DFT results

Within DFT-r2SCAN, AsBC39Si39 (Cm, #8) is found to have a cohesive energy (E_coh) of 6.36 eV atom⁻¹. AlAs2KS5 (P1, #1) was studied in DFT-r2SCAN, where its cohesive energy (E_coh) equals 3.52 eV atom⁻¹.